When copper rhenium fluoride (CuReF6) (Cc) is calculated with r²SCAN shifted to the HSE06 gap, the calculated onset above band gap is 0.04 eV, the onset of direct absorption at 10 per μm is 2.23 eV, the direct absorption at 589 nm is 0.00 per μm and the efficiency of an ideal solar cell 0.5 μm thick by direct absorption is 17.8 %.
We ran r²SCAN+rVV10 shifted to the HSE06 gap on silver cadmium tin telluride (Ag2CdSnTe4) (I-42m) and found that its calculated onset above band gap is 0.04 eV, its onset of direct absorption at 10 per μm is 1.53 eV, its direct absorption at 589 nm is 22 per μm and its efficiency of an ideal solar cell 0.5 μm thick by direct absorption is 18.0 %.
We ran r²SCAN+rVV10 shifted to the HSE06 gap on NpBr2Cl2 (Cmmm) and found that its calculated onset above band gap is 0.32 eV, its onset of direct absorption at 10 per μm is 3.67 eV, its direct absorption at 589 nm is 0.00 per μm and its efficiency of an ideal solar cell 0.5 μm thick by direct absorption is 5.2 %.
When Ge4Te9 (Pca2_1) is calculated with r²SCAN+rVV10 shifted to the HSE06 gap, the calculated onset above band gap is 0.23 eV, the onset of direct absorption at 10 per μm is 1.81 eV, the direct absorption at 589 nm is 20 per μm and the efficiency of an ideal solar cell 0.5 μm thick by direct absorption is 27.0 %.